DFT results

ordered GaP0.5As0.5 in Pmn2_1, No. 31, (001)-plane biaxial strain: +1%
functional: r2SCAN
remark: without LO-TO splitting
top zone-centre optical mode: 365 cm-1

ordered Ge0.75Si0.25 in P3m1, No. 156, (0001)-plane biaxial strain: -1.2%
functional: PBEsol
remark: without LO-TO splitting
top zone-centre optical mode: 406 cm-1

FeBN2 in P-6m2, No. 187
functional: LDA
remark: without LO-TO splitting
top zone-centre optical mode: 1194 cm-1

CuZn2GaS4 in I-42m, No. 121, +1% axial strain in the [001] direction
functional: PBEsol
remark: without LO-TO splitting
top zone-centre optical mode: 351 cm-1

ThPd2H2 in P6/mmm, No. 191, in the ThNi2H2 lattice
functional: PBEsol
remark: without LO-TO splitting
top zone-centre optical mode: 1636 cm-1

Sr2TiPbO6 in Amm2, No. 38
functional: MACE-MPA-0 (machine-learned potential)
remark: without LO-TO splitting
top zone-centre optical mode: 691 cm-1

ordered Al0.25In0.75P in P-43m, No. 215
functional: PBEsol
remark: without LO-TO splitting
top zone-centre optical mode: 393 cm-1

TlGaBi2 in P-4m2, No. 115
functional: PBEsol
remark: without LO-TO splitting
top zone-centre optical mode: 86 cm-1